Computed values

## zinc-blende ZnS (space group F-43m), P on S's site
DD-RSH-CAM results
distance between P and its nearest neighbor Zn in the -1 charge state: 2.28 Å
distance of the P atom from the lattice site, charge -1: 0.01 Å